compound  space group  case  method  remark  density of states within about 0.4 eV of the Fermi level [states/eV per atom]
Ge7C  No. 156  Ga_Ge center (site 5 of 7), 3.57% Ga-doped  DFT (PBEsol)  -  0.149
MoReSe4  -  sheet  DFT (PBEsol)  -  0.367
RhIrO4  No. 65  neutral V_O center (next to 2 Ir and 1 Rh), 24-atom simulation cell  DFT (PBE)  -  0.474
CuAl3  No. 123  neutral V_Cu center, 32-atom simulation cell  optB86b-vdW  doubtful  0.367